Relaxed structures from a DFT study of the As vacancy at the As core of the Frank partial of vacancy type in GaAs (F-43m)

They can include metastable forms and reference structures, such as a clean host or a free molecule. Learned potentials proposed many of the starting structures, and made any amorphous part.

The defect in the dipole's cell (As307Ga308, charge +1), relaxed in r2SCAN:
615
Lattice="21.3215 -21.2769 -1.8854 20.0624 21.2769 1.9412 0 0 16.0337" pbc="T T T"
Ga 10.263 -3.648 -0.057
Ga 26.296 -11.053 0.037
As 26.295 -8.595 0.038
As 19.377 -8.496 0.048
Ga 21.701 -7.757 0.047
Ga 28.546 -7.636 0.022
As 33.074 -7.468 0.041
Ga 14.812 -7.392 0.039
Ga 7.86 -6.653 0.038
As 21.707 -5.31 0.04
As 28.516 -5.225 0.031
As 14.843 -4.957 0.025
Ga 24.01 -4.55 0.038
Ga 17.191 -4.337 0.045
As 7.899 -4.185 0.023
Ga 30.555 -3.892 0.043
Ga 3.344 -2.966 0.031
As 24.101 -2.115 0.031
Ga 29.544 -1.707 0.041
Ga 26.366 -1.233 0.022
Ga 12.629 -0.63 0.008
As 3.482 -0.482 0.046
As 19.106 -18.34 0.095
Ga 21.493 -17.579 0.102
As 21.59 -15.116 0.077
Ga 23.951 -14.342 0.069
Ga 16.947 -14.097 0.074
As 23.974 -11.879 0.055
As 17 -11.63 0.058
Ga 19.347 -10.947 0.06
Ga 12.431 -10.407 0.071
As 12.445 -7.951 0.075
Ga 35.271 -6.261 0.063
As 35.278 -3.736 0.057
Ga 37.635 -2.849 0.061
As 17.249 -1.916 0.059
Ga 19.564 -1.177 0.052
As 37.707 -0.354 0.053
As 12.582 1.768 0.706
Ga 9.596 7.415 1.759
As 7.411 6.146 1.939
As 9.587 9.928 1.851
Ga 11.684 11.318 1.924
Ga 27.498 -14.311 2.036
As 27.495 -11.811 2.042
Ga 29.732 -10.699 2
As 29.783 -8.218 2.03
Ga 25.153 -7.776 2.043
As 8.958 -7.572 2.05
Ga 11.308 -6.973 2.05
Ga 31.894 -6.803 2.048
As 25.151 -5.324 2.041
As 11.316 -4.486 2.044
Ga 20.611 -4.459 2.048
Ga 27.411 -4.399 2.03
As 31.891 -4.289 2.046
Ga 13.717 -4.105 2.015
As 4.493 -3.847 2.032
Ga 6.879 -3.188 2.032
As 20.693 -2.021 2.045
As 27.724 -1.967 2.033
As 13.69 -1.692 1.982
Ga 23.001 -1.255 2.042
Ga 16.08 -1.08 2.035
As 7.145 -0.682 2.021
As 34.063 -0.308 2.045
Ga 4.801 0.311 2.019
Ga 31.871 0.989 2.033
As 22.998 1.173 2.04
As 16.24 1.318 2.036
Ga 25.306 1.947 2.033
Ga 18.518 2.099 2.039
As 5.017 2.807 2.007
As 32.156 3.473 2.024
Ga 7.457 3.594 2.022
Ga 34.541 4.031 2.025
As 25.303 4.354 2.028
As 18.522 4.529 2.047
Ga 27.65 4.923 2.023
Ga 20.823 5.308 2.025
As 34.654 6.518 2.011
As 27.729 7.356 2.008
As 14.092 7.67 1.974
As 20.852 7.744 2.007
Ga 30.108 7.86 2.008
Ga 23.169 8.478 2.005
Ga 16.337 8.596 1.996
As 30.126 10.317 1.997
As 23.19 10.92 1.989
As 16.309 11.033 1.97
Ga 25.53 11.597 1.991
Ga 18.616 11.871 1.976
As 25.558 14.043 1.978
As 18.635 14.324 1.964
Ga 20.975 15.102 1.971
As 21.037 17.561 1.962
As 22.698 -18.407 2.103
Ga 17.938 -17.487 2.097
As 25.145 -15.155 2.07
As 18.065 -15.006 2.08
Ga 20.428 -14.276 2.079
As 20.481 -11.811 2.065
As 13.549 -11.338 2.065
Ga 22.818 -11.047 2.059
Ga 15.901 -10.717 2.064
As 22.841 -8.589 2.051
As 15.923 -8.267 2.054
Ga 18.271 -7.626 2.055
As 18.296 -5.188 2.05
Ga 34.052 -2.938 2.054
Ga 38.946 0.457 2.056
Ga 13.832 5.303 2.279
As 11.419 4.876 2.679
As 12.687 1.584 3.247
As 10.848 6.971 3.801
Ga 26.291 -11.055 4.048
As 26.291 -8.594 4.047
As 12.448 -7.938 4.031
Ga 28.531 -7.614 4.024
As 28.508 -5.21 4.034
As 14.834 -4.924 4.04
Ga 24.014 -4.553 4.049
Ga 17.187 -4.323 4.047
Ga 30.553 -3.889 4.043
Ga 3.348 -2.962 4.028
As 17.244 -1.901 4.025
Ga 29.541 -1.707 4.02
Ga 19.561 -1.167 4.032
Ga 26.369 -1.241 4.05
Ga 12.662 -0.752 3.999
As 3.496 -0.478 4.002
Ga 1.159 0.398 3.998
As 30.531 0.492 4.042
Ga 35.356 0.516 4.04
Ga 21.867 2.018 4.036
Ga 15.03 2.13 3.952
As 35.618 3.048 4.034
Ga 3.778 3.645 3.99
As 28.736 4.111 4.046
As 21.907 4.453 4.038
Ga 31.124 4.475 4.04
Ga 24.22 5.19 4.044
As 31.214 6.933 4.018
Ga 33.577 7.479 4.018
As 24.278 7.619 4.008
As 17.445 7.785 4.009
Ga 12.908 8.321 3.963
Ga 26.619 8.272 3.991
Ga 19.743 8.591 4.012
As 12.895 10.739 3.954
As 26.645 10.705 3.989
As 19.751 11.036 3.986
Ga 29.019 11.244 3.999
Ga 15.134 11.788 3.972
Ga 22.079 11.795 3.99
As 22.116 14.249 3.977
As 15.149 14.259 3.957
Ga 24.469 14.959 3.984
Ga 17.466 15.135 3.966
As 17.499 17.601 3.955
Ga 19.867 18.4 3.962
As 19.963 20.877 3.953
As 19.114 -18.34 4.102
Ga 21.506 -17.582 4.107
As 21.593 -15.119 4.085
Ga 23.953 -14.347 4.076
Ga 16.947 -14.102 4.082
As 23.972 -11.882 4.063
As 17.001 -11.634 4.071
Ga 19.349 -10.948 4.07
Ga 12.439 -10.394 4.053
As 19.379 -8.497 4.062
Ga 21.704 -7.758 4.057
As 33.071 -7.466 4.062
Ga 14.811 -7.366 4.055
Ga 7.859 -6.644 4.056
Ga 35.272 -6.26 4.07
As 21.71 -5.311 4.055
As 7.895 -4.171 4.058
As 35.277 -3.735 4.058
Ga 10.262 -3.648 4.147
Ga 37.635 -2.848 4.069
As 24.102 -2.118 4.052
As 37.706 -0.352 4.058
Ga 8.224 0.099 4.135
As 26.395 1.141 4.052
As 19.566 1.266 4.061
As 8.563 2.594 4.084
As 15.177 4.509 4.109
Ga 17.439 5.357 4.062
Ga 11.021 3.122 4.275
As 10.334 -1.217 4.764
Ga 28.61 1.821 4.803
As 7.359 6.144 5.935
Ga 9.56 7.338 5.891
As 9.602 9.873 5.885
Ga 29.71 -10.66 5.988
As 29.774 -8.189 6.023
Ga 27.419 -4.404 6.048
Ga 13.736 -4.005 6.035
As 4.464 -3.852 6.04
As 27.747 -1.971 6.048
As 13.849 -1.556 5.995
Ga 16.2 -1.03 6.041
Ga 4.659 0.335 6.032
Ga 31.93 0.869 6.043
As 22.929 1.167 6.05
Ga 25.214 1.907 6.042
Ga 18.406 2.117 6.043
As 4.959 2.817 6.014
As 32.153 3.409 6.032
Ga 7.377 3.603 6.045
Ga 34.526 4.021 6.036
As 25.339 4.336 6.03
Ga 27.671 5.056 6.027
Ga 20.815 5.299 6.05
As 34.652 6.51 6.026
As 14.002 7.506 5.977
As 27.715 7.453 6.015
As 20.868 7.738 6.009
Ga 30.111 7.879 6.016
Ga 16.256 8.518 6.006
Ga 23.181 8.482 6.01
As 30.135 10.333 6.005
As 23.194 10.922 5.995
As 16.284 10.98 5.977
Ga 11.684 11.317 5.958
Ga 25.538 11.582 5.999
Ga 18.595 11.845 5.986
As 25.562 14.035 5.99
As 18.626 14.307 5.972
Ga 20.969 15.095 5.977
As 21.038 17.558 5.965
As 22.695 -18.406 6.121
Ga 17.937 -17.486 6.102
As 25.141 -15.15 6.09
As 18.066 -15.006 6.089
Ga 20.428 -14.275 6.087
Ga 27.495 -14.316 6.075
As 20.483 -11.811 6.075
As 27.491 -11.81 6.053
As 13.539 -11.313 6.072
Ga 22.82 -11.047 6.068
Ga 15.896 -10.715 6.072
As 22.845 -8.588 6.062
As 15.916 -8.263 6.062
Ga 25.157 -7.774 6.054
As 8.973 -7.577 6.056
Ga 18.263 -7.619 6.063
Ga 11.357 -7.093 6.061
Ga 31.887 -6.775 6.053
As 25.155 -5.323 6.053
As 18.281 -5.181 6.058
As 11.405 -4.662 6.055
Ga 20.598 -4.457 6.055
As 31.884 -4.265 6.054
Ga 6.828 -3.174 6.059
Ga 34.066 -2.947 6.061
As 20.649 -2.02 6.055
Ga 22.965 -1.262 6.05
As 6.915 -0.643 6.08
As 34.123 -0.335 6.053
Ga 38.957 0.456 6.062
As 16.077 1.375 6.052
As 18.512 4.543 6.081
Ga 13.978 5.053 6.147
As 12.056 3.471 6.489
As 10.371 -1.197 7.29
Ga 28.61 1.825 7.276
Ga 12.696 -0.538 7.906
As 10.734 6.831 7.939
Ga 28.545 -7.631 8.049
As 14.824 -4.91 8.046
As 7.91 -4.172 8.04
Ga 10.271 -3.621 7.958
Ga 3.35 -2.957 8.047
Ga 26.364 -1.236 8.038
Ga 8.33 0.186 7.961
Ga 1.157 0.399 8.037
As 30.529 0.495 8.042
As 26.395 1.146 8.033
As 19.537 1.268 8.048
As 35.618 3.045 8.04
Ga 3.774 3.652 8.018
As 28.734 4.119 8.015
As 21.926 4.449 8.045
Ga 31.124 4.478 8.02
Ga 24.233 5.188 8.02
As 31.214 6.936 8.019
Ga 33.574 7.496 8.023
As 24.278 7.618 8.018
As 17.468 7.801 8.001
Ga 12.849 8.2 7.973
Ga 26.618 8.27 8.036
Ga 19.764 8.597 8.003
As 12.881 10.66 7.96
As 26.644 10.703 8.014
As 19.758 11.04 7.991
Ga 29.015 11.244 8.008
Ga 15.115 11.762 7.972
Ga 22.083 11.797 7.996
As 15.141 14.245 7.963
As 22.113 14.249 7.984
Ga 24.462 14.957 7.987
Ga 17.462 15.13 7.971
As 17.502 17.601 7.961
Ga 19.875 18.404 7.968
As 19.991 20.882 7.958
As 19.103 -18.341 8.109
Ga 21.489 -17.578 8.113
As 21.588 -15.116 8.095
Ga 23.947 -14.34 8.093
Ga 16.949 -14.096 8.091
As 23.973 -11.878 8.075
As 17.002 -11.627 8.079
Ga 26.293 -11.05 8.064
Ga 19.349 -10.945 8.077
Ga 12.433 -10.399 8.087
As 26.295 -8.593 8.06
As 19.377 -8.492 8.068
As 12.444 -7.94 8.092
Ga 21.702 -7.755 8.064
As 33.067 -7.452 8.06
Ga 14.804 -7.355 8.059
Ga 7.867 -6.643 8.055
Ga 35.271 -6.255 8.076
As 21.705 -5.307 8.059
As 28.516 -5.222 8.053
Ga 24.01 -4.55 8.055
Ga 17.177 -4.31 8.061
Ga 30.555 -3.889 8.064
As 35.277 -3.732 8.072
Ga 37.636 -2.848 8.076
As 24.096 -2.114 8.051
As 17.22 -1.887 8.08
Ga 29.542 -1.706 8.061
Ga 19.542 -1.165 8.069
As 3.493 -0.471 8.061
As 37.707 -0.352 8.067
Ga 35.357 0.514 8.065
Ga 21.846 2.015 8.056
Ga 15.018 2.132 8.146
As 8.568 2.808 8.091
Ga 17.414 5.381 8.097
As 15.149 4.533 8.197
Ga 10.664 4.34 8.346
As 12.611 1.866 8.39
Ga 9.476 7.566 9.866
As 9.537 10.021 9.917
Ga 11.682 11.341 9.944
Ga 13.706 -4.001 10.033
As 4.502 -3.837 10.047
Ga 6.89 -3.172 10.046
As 13.633 -1.576 10.017
As 7.171 -0.656 10.039
Ga 4.81 0.314 10.039
Ga 31.872 0.99 10.049
Ga 25.295 1.947 10.048
As 4.971 2.815 10.047
As 32.157 3.473 10.039
Ga 34.542 4.031 10.041
As 25.301 4.355 10.046
Ga 27.648 4.924 10.041
As 7.366 6.18 9.988
As 34.655 6.519 10.028
As 27.73 7.358 10.025
As 14.116 7.652 9.967
As 20.863 7.746 10.017
Ga 30.109 7.862 10.025
Ga 23.177 8.482 10.019
Ga 16.359 8.598 9.999
As 30.129 10.32 10.014
As 23.196 10.925 10.003
As 16.313 11.034 9.982
Ga 25.536 11.604 10.007
Ga 18.621 11.874 9.992
As 25.565 14.051 9.994
As 18.638 14.327 9.979
Ga 20.98 15.107 9.987
As 21.042 17.566 9.978
As 22.67 -18.409 10.123
Ga 17.937 -17.488 10.113
As 25.13 -15.153 10.101
As 18.064 -15.008 10.097
Ga 20.426 -14.276 10.098
Ga 27.479 -14.303 10.097
As 20.48 -11.812 10.082
As 27.481 -11.804 10.078
As 13.549 -11.333 10.08
Ga 22.817 -11.047 10.079
Ga 15.898 -10.704 10.079
Ga 29.704 -10.665 10.076
As 22.841 -8.588 10.068
As 15.917 -8.248 10.068
As 29.773 -8.193 10.072
Ga 25.152 -7.774 10.063
As 8.964 -7.566 10.064
Ga 18.266 -7.613 10.07
Ga 11.312 -6.952 10.066
Ga 31.894 -6.797 10.075
As 25.15 -5.322 10.058
As 18.284 -5.173 10.065
As 11.318 -4.463 10.062
Ga 20.602 -4.451 10.063
Ga 27.41 -4.396 10.05
As 31.891 -4.285 10.067
Ga 34.053 -2.937 10.072
As 20.675 -2.012 10.062
As 27.724 -1.964 10.051
Ga 22.987 -1.252 10.058
Ga 16.041 -1.051 10.066
As 34.064 -0.308 10.061
Ga 38.945 0.456 10.07
As 22.982 1.177 10.055
As 16.181 1.343 10.116
Ga 18.47 2.094 10.074
Ga 7.377 3.608 10.089
As 18.555 4.526 10.065
Ga 20.846 5.308 10.052
Ga 13.939 5.27 10.198
As 11.558 4.717 10.816
As 12.629 1.614 11.585
As 10.854 6.911 11.757
Ga 12.895 8.315 11.908
As 12.447 -7.933 12.045
Ga 3.348 -2.962 12.043
Ga 29.543 -1.704 12.04
As 3.489 -0.481 12.011
Ga 1.152 0.395 12.012
Ga 3.734 3.649 12.021
As 31.215 6.936 12.035
Ga 33.579 7.482 12.034
As 24.28 7.621 12.026
As 17.467 7.797 12.018
Ga 26.62 8.275 12.009
Ga 19.766 8.598 12.021
As 12.888 10.738 11.961
As 26.648 10.709 12.005
As 19.761 11.044 12.001
Ga 29.023 11.25 12.014
Ga 15.133 11.792 11.976
Ga 22.088 11.801 12.004
As 15.147 14.263 11.969
As 22.124 14.257 11.993
Ga 24.477 14.967 11.999
Ga 17.468 15.138 11.979
As 17.499 17.604 11.969
Ga 19.868 18.402 11.976
As 19.962 20.878 11.965
As 19.106 -18.342 12.122
Ga 21.494 -17.583 12.131
As 21.586 -15.12 12.107
Ga 23.944 -14.347 12.105
Ga 16.946 -14.102 12.097
As 23.966 -11.882 12.086
As 17 -11.633 12.082
Ga 26.281 -11.05 12.08
Ga 19.347 -10.947 12.085
Ga 12.44 -10.389 12.068
As 26.285 -8.59 12.07
As 19.377 -8.495 12.073
Ga 21.702 -7.756 12.072
Ga 28.52 -7.599 12.059
As 33.076 -7.479 12.078
Ga 14.803 -7.338 12.068
Ga 7.856 -6.65 12.069
Ga 35.272 -6.264 12.088
As 21.707 -5.309 12.066
As 28.502 -5.199 12.06
As 14.817 -4.889 12.052
Ga 24.011 -4.55 12.064
Ga 17.175 -4.311 12.069
As 7.89 -4.182 12.069
Ga 30.554 -3.887 12.065
As 35.278 -3.738 12.075
Ga 37.634 -2.849 12.085
As 24.099 -2.116 12.064
As 17.22 -1.889 12.05
Ga 19.542 -1.165 12.056
Ga 26.367 -1.237 12.064
As 37.705 -0.353 12.073
As 30.533 0.494 12.058
Ga 35.356 0.515 12.057
As 26.397 1.144 12.063
As 19.55 1.269 12.088
Ga 21.856 2.018 12.058
Ga 14.943 2.077 12.094
As 8.563 2.612 12.121
As 35.617 3.047 12.051
As 28.738 4.114 12.063
As 15.207 4.476 12.095
As 21.915 4.453 12.067
Ga 31.126 4.477 12.056
Ga 24.226 5.191 12.068
Ga 17.481 5.366 12.068
Ga 10.253 -3.651 12.169
Ga 12.665 -0.694 12.153
Ga 8.237 0.111 12.168
Ga 11.042 3.08 12.699
As 10.327 -1.239 12.808
Ga 28.612 1.824 12.817
Ga 9.639 7.259 13.937
As 9.618 9.824 13.902
Ga 29.727 -10.685 14.003
As 29.778 -8.207 14.036
Ga 4.639 0.32 14.047
As 4.912 2.802 14.028
As 32.154 3.409 14.049
Ga 7.314 3.553 14.048
Ga 27.676 5.058 14.046
As 7.383 6.113 13.954
As 34.652 6.511 14.042
As 27.716 7.455 14.033
As 14.063 7.732 13.975
As 20.865 7.74 14.029
Ga 30.112 7.882 14.033
Ga 23.181 8.481 14.029
Ga 16.35 8.623 14.012
As 30.136 10.336 14.021
As 23.192 10.921 14.012
As 16.313 11.054 13.991
Ga 11.68 11.298 13.977
Ga 25.537 11.58 14.016
Ga 18.626 11.879 14.002
As 25.559 14.031 14.006
As 18.637 14.33 13.987
Ga 20.979 15.106 13.993
As 21.04 17.564 13.981
As 22.69 -18.409 14.142
Ga 17.935 -17.487 14.122
As 25.15 -15.156 14.106
As 18.062 -15.007 14.106
Ga 20.424 -14.276 14.106
Ga 27.515 -14.333 14.08
As 20.479 -11.812 14.091
As 27.499 -11.822 14.068
As 13.538 -11.314 14.087
Ga 22.814 -11.046 14.088
Ga 15.895 -10.717 14.082
As 22.84 -8.587 14.078
As 15.916 -8.267 14.064
Ga 25.151 -7.77 14.073
As 8.97 -7.581 14.072
Ga 18.263 -7.624 14.076
Ga 11.354 -7.101 14.079
Ga 31.89 -6.79 14.07
As 25.152 -5.319 14.069
As 18.283 -5.187 14.067
As 11.401 -4.674 14.073
Ga 20.599 -4.461 14.069
Ga 27.413 -4.395 14.069
As 31.888 -4.276 14.071
Ga 13.734 -4.018 14.082
As 4.452 -3.865 14.056
Ga 6.815 -3.198 14.065
Ga 34.067 -2.952 14.079
As 20.653 -2.024 14.064
As 27.745 -1.964 14.065
As 13.835 -1.573 14.107
Ga 22.969 -1.263 14.064
Ga 16.186 -1.045 14.088
As 6.884 -0.68 14.069
As 34.124 -0.338 14.07
Ga 38.954 0.454 14.079
Ga 31.932 0.869 14.059
As 22.939 1.165 14.06
As 16.087 1.365 14.128
Ga 25.221 1.908 14.055
Ga 18.415 2.114 14.089
Ga 34.527 4.021 14.053
As 25.345 4.337 14.051
As 18.504 4.542 14.11
Ga 20.815 5.301 14.075
Ga 14.448 5.413 14.128
As 10.323 -1.221 15.328
Ga 28.613 1.824 15.29
Ga 10.886 3.625 15.318
As 10.904 6.517 15.874
Ga 8.254 0.143 15.955
As 26.399 1.147 16.049
As 8.565 2.684 16.02
Ga 3.768 3.645 16.044
As 28.737 4.118 16.033
Ga 31.126 4.478 16.038
Ga 24.233 5.189 16.039
As 31.214 6.936 16.036
Ga 33.574 7.495 16.039
As 24.276 7.618 16.038
As 17.452 7.798 16.026
Ga 12.81 8.161 16.006
Ga 19.756 8.588 16.026
As 12.879 10.639 15.974
As 26.641 10.701 16.031
As 19.752 11.035 16.01
Ga 29.013 11.241 16.025
Ga 15.108 11.758 15.997
Ga 22.079 11.789 16.015
As 15.14 14.244 15.982
As 22.107 14.242 16.001
Ga 24.455 14.946 16.005
Ga 17.462 15.13 15.99
As 17.5 17.601 15.979
Ga 19.873 18.403 15.986
As 19.988 20.88 15.976
Ga 1.151 0.396 16.056
As 30.53 0.493 16.057
Ga 35.356 0.513 16.082
As 19.576 1.256 16.061
Ga 21.875 2.013 16.072
As 35.617 3.044 16.058
As 21.926 4.448 16.065
Ga 17.364 5.369 16.111
Ga 26.617 8.269 16.054
Ga 14.977 2.122 16.177
As 15.023 4.533 16.253
